{"compound": "ScInGaN3", "space_group": "P3m1, no. 156", "method": "GGA-PBE", "volume [Å³/atom]": 14.2}
{"compound": "cubic perovskite SrNbO3", "method": "GGA-PBEsol", "density of states within about 0.2 eV of the Fermi level [states/eV per atom]": 0.233}